First-principles data

HSE06 run on In5Cl3I2 (C2/m), (100) surface, 12.7 Å film finished: EA = 2.98 eV
r2SCAN+SOC run on Zr5Te6 (P-3m1), Sb substituting for Zr (site 1 of 4), 1 in 15 finished: DOS within ~0.4 eV of E_F = 0.616 states/eV per atom